Simulation summary

crystal	case	method	remark	result
Si(111):H with one H per top Si	etch step (*Si)SiI3 + I(g) → *Si• + SiI4(g) (I• breaking the last Si-Si back bond; once the site has reacted with 2 HI), cell area 1.15 nm²	RPBE//r²SCAN+rVV10	r2SCAN+rVV10 missed its lab check on barriers; its electronic state is in doubt; other bonds change too; semilocal DFT tends to lower or remove radicals' barriers; the path was followed in a higher electronic state; without the halogen atom's spin-orbit coupling	saddle-point energy relative to the separated reactants 0.80 eV
amorphous organosilicate dielectric (SiCOH) containing one -CH3 group per silicon atom (simulated as Si22C22O33H66)	reaction Si-O + H2S → Si-SH + H-O of one molecule with one Si-O bond, attack at the Si of one SiO3C1 unit, 1.63 Å bond picked for low saddle-point energy, leaving O shared by 2 Si with a bridging angle of 132°	r²SCAN+rVV10	barely checked against measurements; the glass is a bond-switching model; probably about 0.2 eV too low, to judge by coupled cluster on molecules	energy of the transition state with respect to the separated reactants (free molecule and glass) 1.36 eV; transition-state energy above the molecule's lowest state beside the bond 1.77 eV
a-GeSe	reaction Ge-Se + HCl → Ge-Cl + H-Se of one molecule with one Ge-Se bond, lowest value found among bonds of this type	PBE0-D3(BJ) on r²SCAN+rVV10 geometries	barely checked against measurements; a learned potential made the glass; probably about 0.2 eV too low, to judge by coupled cluster on molecules; the molecule may have easier ways to react; the attacked bond doesn't fully break	energy of the transition state with respect to the separated reactants (free molecule and glass) 0.30 eV
amorphous Si2N2O	reaction Si-N + H2S → Si-SH + H-N of one molecule with one Si-N bond, mean over 3 typical bonds	r²SCAN+rVV10	barely checked against measurements; a learned potential made the glass; probably about 0.2 eV too low, to judge by coupled cluster on molecules; many such bonds gave no path; at some sites the attacked bond doesn't fully break	energy of the transition state with respect to the separated reactants (free molecule and glass) 3.94 eV; transition-state energy above the molecule's lowest state beside the bond 2.98 eV
amorphous hydrogenated silicon carbide (a-SiC:H) containing 42 at.% hydrogen (Si40C44H60 model)	reaction Si-H + H2S → Si-SH + H2 of one molecule with one Si-H bond, for one reaction site picked to give a low-energy product, where H bonded to 1 Si is displaced from Si bonded to 1 H and 3 C, breaking a 1.49 Å bond	PBE0-D3(BJ) on r²SCAN+rVV10 geometries	barely checked against measurements; the glass is a bond-switching model; probably about 0.2 eV too low, to judge by coupled cluster on molecules	energy of the transition state with respect to the separated reactants (free molecule and glass) 1.88 eV; transition-state energy above the molecule's lowest state beside the bond 1.46 eV